First-principles data

Formula  Space group  Method  Result
Ti3SnO7  P21/m  r2SCAN  Ti 3d orbital occupancy per atom 1.9; normalized first moment of the occupied Ti 3d projected density of states about the VBM -4.55 eV; Sn 5s orbital occupancy per atom 1.7; normalized first moment of the occupied Sn 5s projected density of states about the VBM -3.77 eV; Sn 5p orbital occupancy per atom 1.0; normalized first moment of the occupied Sn 5p projected density of states about the VBM -3.62 eV
monoclinic BaFe(PO4)2  C2/m  r2SCAN+U  O 2p orbital occupancy per atom 5.0; occupied O 2p band centre relative to EF -2.76 eV